{"formula": "cubic Fe7Cr", "sg": "#225", "xc": "r²SCAN", "nearest neighbours (Cr–Fe) [Å]": 2.58, "nearest neighbours (Fe–Fe) [Å]": 2.58}
{"formula": "Ba12MgAu6", "sg": "Im-3", "xc": "r²SCAN", "nearest neighbours (Au–Au) [Å]": 2.95, "nearest neighbours (Ba–Au) [Å]": 3.22, "nearest neighbours (Ba–Mg) [Å]": 4.24}
{"formula": "hexagonal Ga3Hf5S", "sg": "#193", "xc": "r²SCAN", "nearest neighbours (Hf–S) [Å]": 2.55, "nearest neighbours (Hf–Ga) [Å]": 2.79}
{"formula": "tetragonal Zn2Sr3", "sg": "#127", "xc": "r²SCAN", "nearest neighbours (Zn–Zn) [Å]": 2.56, "nearest neighbours (Sr–Zn) [Å]": 3.39}
{"formula": "monoclinic Ga3CoSc3", "sg": "#12", "xc": "r²SCAN", "nearest neighbours (Co–Ga) [Å]": 2.34, "nearest neighbours (Ga–Ga) [Å]": 2.52, "nearest neighbours (Sc–Ga) [Å]": 2.79}
{"formula": "tetragonal Ni4MnY2Ge3", "sg": "#115", "xc": "r²SCAN", "nearest neighbours (Ni–Ge) [Å]": 2.32, "nearest neighbours (Mn–Ni) [Å]": 2.39, "nearest neighbours (Y–Ge) [Å]": 3.05}
{"formula": "Ca5Au2Ga2", "sg": "Cmce", "xc": "r²SCAN", "nearest neighbours (Ga–Ga) [Å]": 2.53, "nearest neighbours (Ca–Au) [Å]": 3.04}
{"formula": "monoclinic Zn4Ir", "sg": "#15", "xc": "r²SCAN", "nearest neighbours (Zn–Zn) [Å]": 2.58, "nearest neighbours (Ir–Zn) [Å]": 2.60}
{"formula": "triclinic CaH4P2O8 (monocalcium phosphate)", "sg": "#2", "xc": "r²SCAN", "nearest neighbours (H–O) [Å]": 0.99, "nearest neighbours (P–O) [Å]": 1.49, "nearest neighbours (Ca–O) [Å]": 2.29}
{"formula": "orthorhombic Rh4MnNb3", "sg": "#51", "xc": "r²SCAN", "nearest neighbours (Mn–Rh) [Å]": 2.71, "nearest neighbours (Nb–Rh) [Å]": 2.71}
{"formula": "trigonal Zr3LiSe6", "sg": "#164", "xc": "r2SCAN+rVV10", "nearest neighbours (Zr–Se) [Å]": 2.67, "nearest neighbours (Li–Se) [Å]": 2.72}
{"formula": "rhombohedral Sn7Ir3Ca", "sg": "#167", "xc": "r²SCAN", "nearest neighbours (Ir–Sn) [Å]": 2.72, "nearest neighbours (Ca–Ir) [Å]": 3.45}
{"formula": "orthorhombic ReCaKH9", "sg": "#62", "xc": "r²SCAN", "nearest neighbours (Re–H) [Å]": 1.67, "nearest neighbours (Ca–H) [Å]": 2.37, "nearest neighbours (K–H) [Å]": 2.58}
{"formula": "orthorhombic RuLi2NaH5", "sg": "#71", "xc": "r²SCAN", "nearest neighbours (Ru–H) [Å]": 1.71, "nearest neighbours (Li–H) [Å]": 1.98, "nearest neighbours (Na–H) [Å]": 2.52}
{"formula": "hexagonal VTa3Se6", "sg": "#182", "xc": "r²SCAN", "nearest neighbours (V–Se) [Å]": 2.56, "nearest neighbours (Ta–Se) [Å]": 2.59}
{"formula": "monoclinic CrWY2C3", "sg": "#8", "xc": "r²SCAN", "nearest neighbours (Cr–C) [Å]": 1.93, "nearest neighbours (W–C) [Å]": 2.02, "nearest neighbours (Y–C) [Å]": 2.46}
{"formula": "tetragonal Pt14PdRu", "sg": "#123", "xc": "r²SCAN", "nearest neighbours (Ru–Pt) [Å]": 2.75, "nearest neighbours (Pt–Pt) [Å]": 2.76, "nearest neighbours (Pd–Pt) [Å]": 2.77}
{"formula": "tetragonal VHfGe", "sg": "#129", "xc": "r²SCAN", "nearest neighbours (V–Ge) [Å]": 2.59, "nearest neighbours (Hf–Ge) [Å]": 2.73}
{"formula": "In4GeSb2Po", "sg": "I-42m", "xc": "r2SCAN+rVV10", "nearest neighbours (In–Ge) [Å]": 2.61, "nearest neighbours (In–Sb) [Å]": 2.83, "nearest neighbours (In–Po) [Å]": 3.00}
{"formula": "rhombohedral Pa3BiS8", "sg": "#166", "xc": "r2SCAN+rVV10", "nearest neighbours (Pa–S) [Å]": 2.70, "nearest neighbours (Bi–S) [Å]": 2.81}
{"formula": "orthorhombic AlZnNb", "sg": "#74", "xc": "r²SCAN", "nearest neighbours (Zn–Zn) [Å]": 2.49, "nearest neighbours (Zn–Al) [Å]": 2.52, "nearest neighbours (Nb–Al) [Å]": 2.94}
{"formula": "orthorhombic Al2Ag3Mg3", "sg": "#71", "xc": "r²SCAN", "nearest neighbours (Ag–Al) [Å]": 2.69, "nearest neighbours (Mg–Ag) [Å]": 2.82}
{"formula": "CsCl-type HgMn", "sg": "#221", "xc": "r²SCAN", "nearest neighbours (Mn–Hg) [Å]": 2.87}
{"formula": "tetragonal Al7CdBa2", "sg": "#115", "xc": "r²SCAN", "nearest neighbours (Al–Al) [Å]": 2.70, "nearest neighbours (Cd–Al) [Å]": 2.76, "nearest neighbours (Ba–Al) [Å]": 3.50}
{"formula": "monoclinic La4Ca7Ge6", "sg": "#12", "xc": "r²SCAN", "nearest neighbours (Ca–Ge) [Å]": 2.90, "nearest neighbours (La–Ge) [Å]": 3.20, "nearest neighbours (Ca–Ca) [Å]": 3.21}
{"formula": "triclinic C12H14Cl2N2OS", "sg": "#2", "xc": "r2SCAN+rVV10", "nearest neighbours (C–Cl) [Å]": 1.73}
{"formula": "monoclinic CoNiLa2O6", "sg": "#14", "xc": "r2SCAN+U", "nearest neighbours (Co–O) [Å]": 1.90, "nearest neighbours (Ni–O) [Å]": 2.01, "nearest neighbours (La–O) [Å]": 2.42}
{"formula": "hexagonal Pt9Sc5Ge7", "sg": "#174", "xc": "r²SCAN", "nearest neighbours (Pt–Ge) [Å]": 2.40, "nearest neighbours (Sc–Ge) [Å]": 2.83}
{"formula": "cubic In7Br9", "sg": "#205", "xc": "r2SCAN+rVV10", "nearest neighbours (In–Br) [Å]": 2.69}
{"formula": "tetragonal In5CoPr", "sg": "#123", "xc": "r²SCAN", "nearest neighbours (Co–In) [Å]": 2.70, "nearest neighbours (Pr–In) [Å]": 3.25}
{"formula": "orthorhombic Fe2BaN2", "sg": "#72", "xc": "r²SCAN", "nearest neighbours (Fe–N) [Å]": 1.85, "nearest neighbours (Ba–N) [Å]": 2.97}
{"formula": "monoclinic PuRbBr6", "sg": "#12", "xc": "r2SCAN+rVV10", "nearest neighbours (Pu–Br) [Å]": 2.68, "nearest neighbours (Rb–Br) [Å]": 3.70}